DFT results

With LAK ΔSCF on r2SCAN geometries, we obtain for a Ga atom (neighbours O at 1.79, 1.86, 1.87 and 1.91 Å; nearest metal Ga at 3.20 Å; 2.1 Å from the defect) at an O vacancy (charge +2; the missing O was bonded to 3 Ga; nearest metals Ga at 1.9 Å, Ga at 2.1 Å, Ga at 2.4 Å, Ga at 3.1 Å and In at 3.3 Å) in amorphous In-Ga oxide (In:Ga = 1:2) (remark: not checked against measurements; a learned potential made the glass; without the cell's charged background, about 0.2 eV higher per unit of positive charge) a core-electron binding energy shift ΔCEBE of Ga 2p from the Ga mean in the defect-free film of 0.19 eV. Calculations on a Ga atom (neighbours O at 1.89, 1.93, 1.95, 2.01 and 2.28 Å; H at 1.77 Å; nearest metal Ga at 2.97 Å; 1.77 Å from the defect) at interstitial H (charge -1; as H on metal; nearest metals Ga at 1.8 Å, In at 1.9 Å, Ga at 2.2 Å, Ga at 3.2 Å and Ga at 3.3 Å) in amorphous InGaZnO_x (In/Ga/Zn molar ratio 1/4/1) with HSE06 ΔSCF on r2SCAN geometries (remark: not checked against measurements; a learned potential made the glass; usually not the lowest form at this charge; includes a lasting rearrangement of the glass; without the cell's charged background, about 0.2 eV higher per unit of positive charge) yield a core-electron binding energy shift ΔCEBE of Ga 2p from the Ga mean in the defect-free film of -0.34 eV.